a-SiO$_{2}$ (4.1 OH/nm²), reaction Mo(MeCp)(CO)2(NO) → Mo(MeCp)(CO)(NO)* + CO (Mo(MeCp)(CO)2(NO) = dicarbonyl(methylcyclopentadienyl)(nitrosyl)molybdenum) at a full inhibitor layer of (dimethylamino)trimethylsilane (bound by SiMe3(NMe2) + H* → SiC3H9* + C2H7N; 2.8 per nm²), less one molecule per cell,, lateral cell area: 1.45 nm² by rev-vdW-DF2//r2SCAN+rVV10 (remark: not checked against measurements; an unconfirmed saddle; one patch of a glass that a learned potential made; the slab has a lower form) → E$_{TS}$ relative to the separated reactants 1.23 eV, reaction barrier from the adsorbed state 1.89 eV, transition-state energy difference between the inhibited and uninhibited surfaces (inhibited − uninhibited, each at its best site) 0.33 eV
aminated monoclinic HfO$_{2}$(001) surface with 3.8 NH$_{2}$ and 3.8 OH groups per nm² (all in bridging sites), reaction MoOCl4 → MoOCl3* + Cl*, lateral cell area: 1.06 nm² by r2SCAN+rVV10 (remark: the saddle may be that of another motion; the slab has a lower form) → q$_{B}$(reacting Hf, TS) from Bader charge analysis 2.67 e, q$_{B}$(reacting O, TS) from Bader charge analysis -1.19 e, q$_{B}$(reacting Mo, TS) from Bader charge analysis 2.45 e, q$_{B}$(reacting Cl, TS) from Bader charge analysis -0.59 e
W(110), with half a layer of O in threefold hollows (2×1), reaction Ru(EtCp)2 → C14H17Ru* + H* (by C-H scission, on the surface's metal atoms; Ru(EtCp)2 = bis(ethylcyclopentadienyl)ruthenium) at a full inhibitor layer of (dimethylamino)trimethylsilane (bound by SiMe3(NMe2) → SiC3H9* + C2H6N*; 1.2 per nm²), less one molecule per cell,, 1.70 nm² cell by r2SCAN+rVV10 → q$_{B}$(reacting C, TS) from Bader charge analysis -0.39 e, q$_{B}$(reacting H, TS) from Bader charge analysis -0.14 e
Si(100)-(2×1), with one H on each dimer atom, reaction Si-H* + Mo(NtBu)2(NMe2)2 → Si-(Mo(NtBu)2(NMe2)2·H)* (Mo(NtBu)2(NMe2)2 = bis(tert-butylimido)bis(dimethylamido)molybdenum), 2.36 nm² cell by optB88-vdW//r2SCAN+rVV10 (remark: not checked against measurements) → energy of the adsorbed products relative to the separated reactants -0.55 eV